Computed values

compound	symmetry	case	theory	conduction band minimum below the vacuum level [eV]
Ga2BN3(100) surface	No. 44	film thickness 7.4 Å	vdW-DF2	4.0
RbNa5As2	Immm	(010) surface, 13.4 Å film	r2SCAN meta-GGA	2.2
CdHg4Se2Te3(100) surface	No. 119	film thickness 4.5 Å	HSEsol	3.9
Tl2PtCl5Br(100) surface	No. 107	film thickness 13.8 Å	HISS	4.8
As	P-3m1	sheet, 1 layer	r2SCAN+D4	3.7
ZrSnO4(001) surface	No. 15	film thickness 7.6 Å	r2SCAN+rVV10	3.7
ReSTe	No. 2	two-dimensional (2D) nanosheet, number of layers: 3	HSE06+D3	3.9
Sn5STe4(11-20) surface	No. 166	film thickness 4.4 Å	DFT (PBEsol)	3.7